Computed values

ordered ZnSe₀.₂₅S₀.₇₅ (P4̄3m), bismuth on the zinc site, ordered alloy | DD-RSH-CAM | shortest Bi–S separation, defect charge -1: 2.71 angstrom | distance of the Bi atom from the lattice site, charge -1: 0.71 angstrom